| Crystal | Symmetry | System | Functional | Remark | Result | measured |
|---|---|---|---|---|---|---|
| polar orthorhombic HfO₂ | Pca2₁, No. 29 | Pᵢ | G0W0@r2SCAN + r2SCAN relaxation energies | a lower state may be missing; the host's gap may be too narrow; not converged with the cell's size; not checked against measurements | transition level above valence band (+1/-1) 3.99 eV; transition level above valence band (-1/-3) 4.50 eV | - |
| B-Ta₂O₅ | - | Cu(Ta) | HSE | less sure for a partly filled d or f shell; the host's gap is unsure; this method missed its lab check | transition level above valence band (-2/-3) 1.82 eV; transition level below conduction band (-2/-3) 2.94 eV | - |
| AlIn₃As₄ | P-43m, No. 215 | Zn(Al), atomically ordered alloy | HSE06 + a hydrogenic model with r2SCAN's band mass | spin-orbit coupling matters here, and is left out; not checked against measurements | transition level above valence band (0/-1) 0.04 eV; transition level below conduction band (0/-1) 0.99 eV | - |
| an extra Mo atom in amorphous GeO2 | - | mean over cells' lowest sites | r2SCAN+rVV10 on r2SCAN geometries | not checked against measurements; a learned potential made the glass | transition level above valence band (+3/+2) 1.26 eV; transition level above valence band (+2/+1) 1.71 eV; transition level above valence band (+1/0) 3.06 eV | - |
| Cl_Se in free-standing monolayer Janus 2H-WSSe | - | - | HSE | such values missed their lab check | transition level above valence band (+1/0) 1.39 eV; transition level below conduction band (+1/0) 0.85 eV; transition level relative to the vacuum level (+1/0) -4.42 eV | - |
| AlSb | F-43m | S on Sb's site | G0W0@r2SCAN + r2SCAN+rVV10 relaxation energies | spin-orbit coupling matters here, and is left out; not converged with the cell's size; not checked against measurements | transition level above valence band (+1/0) 1.62 eV | AlSb (zinc-blende, F-43m): defect level below the conduction band = 146.5 meV, or 0.1465 eV (single crystal, for S, 10 K, donor, substitutional on Sb site; optical transition plus effective-mass 2P± binding energy, infrared absorption) |
| Si | - | Sn(Si)–Al(Si) center, lowest-energy configuration for each charge state | HSE | the pair may not be bound | transition level above valence band (0/-1) 0.21 eV; pressure coefficient of the transition level's height above the valence band (0/-1) -1 meV/GPa; pressure coefficient of the transition level's depth below the conduction band (0/-1) -16 meV/GPa | - |
| GaN | - | Wᵢ, total magnetic moment 0 μB for q = +6 and 1 μB for q = +5, metastable configuration at q = +5 | DD-r2SCAN | the same atoms are lower as another defect; an unsure charge correction | transition level above valence band (+6/+5) 0.49 eV; transition level below conduction band (+6/+5) 3.20 eV | - |
| tetragonal perovskite TiPbO₃ | - | Ruᵢ | HSE | a lower state may be missing; less sure for a partly filled d or f shell; the host's gap is unsure; this method missed its lab check | transition level above valence band (+4/+3) 0.62 eV; transition level below conduction band (+4/+3) 2.53 eV; transition level above valence band (+3/+2) 1.06 eV; transition level below conduction band (+3/+2) 2.08 eV; transition level above valence band (+2/+1) 1.36 eV; transition level below conduction band (+2/+1) 1.78 eV | - |
| InAl7N8 | Cm | interstitial Li, an ordered alloy | r2SCAN with HSE06 band edges + a hydrogenic model with r2SCAN's band mass | a lower state may be missing; the host's gap may be too narrow | transition level above valence band (+1/0) 4.48 eV; transition level below conduction band (+1/0) 0.05 eV | - |
| Hf on Mo's site in free-standing monolayer 2H-MoTe2 | - | - | rev-vdW-DF2 | such values missed their lab check | transition level above valence band (+1/0) -0.20 eV; transition level below conduction band (+1/0) 1.31 eV; transition level relative to the vacuum level (+1/0) -5.28 eV; transition level above valence band (0/-1) 0.40 eV; transition level below conduction band (0/-1) 0.71 eV; transition level relative to the vacuum level (0/-1) -4.68 eV | - |
| vacant Pt site in free-standing monolayer 1T-PtS₂ | - | - | r2SCAN+rVV10 | such values missed their lab check | transition level above valence band (0/-1) 1.82 eV; transition level below conduction band (0/-1) 0.25 eV; transition level relative to the vacuum level (0/-1) -4.86 eV | - |